DFT results

Calculations on orthorhombic Ca2C3 (space group Fdd2, #43) with DFT (r2SCAN) yield a computed Eg^dir of 1.42 eV.
Calculations on C24H12B2N4S4 (space group P-1) with r²SCAN+rVV10 yield a computed Eg^dir of 0.73 eV.
With r²SCAN+U, we obtain for cubic K2FeNpO6 (space group Fm-3m, #225) a computed Eg^dir of 0.80 eV and a computed band-gap energy (incl. SOC) of 0.63 eV.
With hybrid DFT (HSE06), we obtain for hexagonal La2Si3O9 (space group P63/m, #176) a computed Eg^dir of 6.31 eV and a computed band-gap energy (incl. SOC) of 6.12 eV.
With hybrid DFT (HSE06), we obtain for orthorhombic MgCoSiO4 (space group Pnma, #62) a computed Eg^dir of 4.53 eV.
Calculations on cubic Pb2LuAl3O8 (space group Pn-3m, #224) with hybrid DFT (HSE06) yield a computed Eg^dir of 4.37 eV, a computed band-gap energy (incl. SOC) of 3.55 eV and a computed direct band gap with SOC of 3.89 eV.
Calculations on tetragonal Sr4F9 (space group I4/mmm, #139) with hybrid DFT (HSE06) yield a computed Eg^dir of 1.68 eV.
With hybrid DFT (HSE06), we obtain for Sr2SnO2S2 (space group C2/m) a computed Eg^dir of 3.68 eV, a computed band-gap energy (incl. SOC) of 3.48 eV and a computed direct band gap with SOC of 3.69 eV.
Calculations on orthorhombic SrZnF4 (space group Cmc21, #36) with DFT (r2SCAN) yield a computed Eg^dir of 5.43 eV.
Calculations on monoclinic Yb2Si2O7 (space group C2/m, #12) with hybrid DFT (HSE06) yield a computed Eg^dir of 4.80 eV.
Calculations on orthorhombic Ba5P2OS (space group Cmc21, #36) with hybrid DFT (HSE06) yield a computed Eg^dir of 1.25 eV and a computed band-gap energy (incl. SOC) of 1.25 eV.
Calculations on tetragonal Na2TlGaSe4 (space group I-42m, #121) with hybrid DFT (HSE06) yield a computed Eg^dir of 2.16 eV, a computed band-gap energy (incl. SOC) of 1.96 eV and a computed direct band gap with SOC of 2.11 eV.
Calculations on monoclinic La2ScAlS6 (space group P21/c, #14) with hybrid DFT (HSE06) yield a computed Eg^dir of 2.80 eV and a computed band-gap energy (incl. SOC) of 2.78 eV.
With hybrid DFT (HSE06), we obtain for rhombohedral Rb2PbU3S8 (space group R3m, #160) a computed Eg^dir of 2.18 eV.
Calculations on KAgCr2O7 (space group Pnma) with hybrid DFT (HSE06) yield a computed Eg^dir of 2.49 eV and a computed band-gap energy (incl. SOC) of 2.47 eV.
Calculations on cubic Zn2Ge3O8 (space group P4332, #212) with hybrid DFT (HSE06) yield a computed Eg^dir of 4.63 eV and a computed band-gap energy (incl. SOC) of 4.58 eV.